{"compound": "Al1 Re1", "space_group": "P4/nmm", "method": "r2SCAN meta-GGA", "bulk modulus [GPa]": 238}
{"compound": "Al1 Ba1 Na1 Se4 Zn1", "space_group": "P4/nbm", "method": "r2SCAN+rVV10", "bulk modulus [GPa]": 43}
{"compound": "Mn1 Mo1 O12 Re1 Sr2 Tl1", "space_group": "C2/c", "method": "r2SCAN meta-GGA", "bulk modulus [GPa]": 50}
{"compound": "Co4 Mn2 Sb3 Ti1", "space_group": "I-4m2", "method": "r2SCAN meta-GGA", "bulk modulus [GPa]": 146}
{"compound": "Cs2 Pd3 Se4", "space_group": "Fmmm", "method": "r2SCAN meta-GGA", "bulk modulus [GPa]": 21}
{"compound": "Al2 Ga1 Ge1 Ir4 Rb1", "space_group": "I4mm", "method": "r2SCAN+rVV10", "bulk modulus [GPa]": 53}
{"compound": "ZrAs2", "space_group": "P4/nmm", "method": "r2SCAN meta-GGA", "bulk modulus [GPa]": 117}
{"compound": "Ba1 Mg1 Si1", "space_group": "P4/nmm", "method": "r2SCAN meta-GGA", "bulk modulus [GPa]": 36}